* AuRh(CN)$_2$ (space group Cmmm): r2SCAN meta-GGA (remark: the magnetic order is undecided) largest atomic moment 0.27 μB, magnetisation 0.00 T, size of the spin polarisation at Fermi level 0.0 %, lead of parallel spins over the best other order -1 meV per magnetic atom
* Co3F8 (space group P-1): r2SCAN+U theoretical least direct gap 1.21 eV
* Ni$_9$O$_8$Cl$_2$ (space group R-3m): r2SCAN meta-GGA (remark: the magnetic order is undecided) net moment 0.1 μB/atom
* SrAuGe (space group P-6m2), no spin: r2SCAN meta-GGA density 7.86 g/cm³, cohesive energy 3.78 eV/atom, states at Fermi level 0.48 per eV per atom
* Li$_3$Sr$_4$Ag (space group Im-3m): DFT (PBE) density 2.83 g/cm³, energy above competing phases 49 meV/atom, cohesive energy 1.76 eV/atom, states at Fermi level 1.09 per eV per atom
* TlFeF4 (space group P21/c): DFT (PBE) energy of formation -2.1 eV/atom
* manganese monoxide (MnO) (space group F-43m): r2SCAN+U hole mass in the heaviest direction 4.09 mₑ, density-of-states mass of the holes 9.69 mₑ, holes' distance to the next band at their edge 0.37 eV, holes' least distance to the next band, among the states near their edge 0.15 eV
* CuB6S3 (space group R-3, No. 148): HSE06 hybrid DFT theoretical band gap 1.5 eV